DFT results

[r2SCAN ΔSCF on r2SCAN+rVV10 geometries] clean (0001) surface of ruthenium, Cl atom (bonded to Si, and to Ru of the surface; one of 2 alike) of intact adsorbed Si(nPr)Cl3, surface concentration Γ = 0.99 nm⁻² (remark: not checked against measurements; at best metastable, as a reacted form is lower): core-level Cl 2p3/2 binding-energy shift (relative to Cl bonded to Si in gaseous Si(nPr)Cl3, after adding the adsorbate-free surface's work function) = -0.69 eV, initial-state part of the Cl 2p3/2 shift (relative to Cl bonded to Si in gaseous Si(nPr)Cl3, after adding the adsorbate-free surface's work function) = 1.83 eV, final-state (screening) part of the Cl 2p3/2 shift (relative to Cl bonded to Si in gaseous Si(nPr)Cl3, after adding the adsorbate-free surface's work function) = -2.52 eV
[HSE06 ΔSCF on r2SCAN+rVV10 geometries] a-SiO2 (4.1 OH/nm²), Cl atom (in Cl2Hf; bonded to Hf; one of 2 alike) of the adsorbed product of the step O-H* + O-HfCl3* → (O)2HfCl2* + HCl (earlier: HfCl4 binds at O-H and loses Cl as HCl), surface concentration Γ = 0.69 nm⁻² (remark: not checked against measurements; one small patch, and a learned potential made the glass; the surface is metastable, as it has a lower form; the product may have lower forms): core-level Cl 2p3/2 binding-energy shift (relative to Cl bonded to Hf in gaseous HfCl4) = -0.75 eV
[r2SCAN ΔSCF on r2SCAN+rVV10 geometries] p(2×1)-O/Mo(110) (0.5 ML, threefold hollow), Cl atom (bonded to 3 Mo of the surface) of the adsorbed product of the step TiCl4 → TiCl3* + Cl*, surface concentration Γ = 0.89 nm⁻² (remark: not checked against measurements; the product may have lower forms): core-level Cl 2p3/2 binding-energy shift (relative to Cl bonded to Ti in gaseous TiCl4, after adding the adsorbate-free surface's work function) = -2.10 eV, initial-state part of the Cl 2p3/2 shift (relative to Cl bonded to Ti in gaseous TiCl4, after adding the adsorbate-free surface's work function) = 0.52 eV, final-state (screening) part of the Cl 2p3/2 shift (relative to Cl bonded to Ti in gaseous TiCl4, after adding the adsorbate-free surface's work function) = -2.62 eV
[r2SCAN ΔSCF on r2SCAN+rVV10 geometries] amorphous Al2O3 with a surface fluorine density of 7.2 nm⁻², Cl atom (bonded to 2 Al of the surface) of reacted HfCl4 (split into Cl3Hf (on F and O) and Cl (on Al)), surface concentration Γ = 0.90 nm⁻² (remark: not checked against measurements; one small patch, and a learned potential made the glass; the surface is metastable, as it has a lower form; other products may be lower): core-level Cl 2p3/2 binding-energy shift (relative to Cl bonded to Hf in gaseous HfCl4) = -0.34 eV, initial-state part of the Cl 2p3/2 shift (relative to Cl bonded to Hf in gaseous HfCl4) = 0.43 eV, final-state (screening) part of the Cl 2p3/2 shift (relative to Cl bonded to Hf in gaseous HfCl4) = -0.77 eV